Simulation summary

Task: estimate the r2SCAN+rVV10 result for Fdd2 Ba3P4(010) with an I4/mmm Ba4As2O(101) overlayer.
Answer: interfacial work of separation 0.788 J/m², shortest nearest-neighbour distance across the interface 2.39 Å and interface dipole -0.709 eV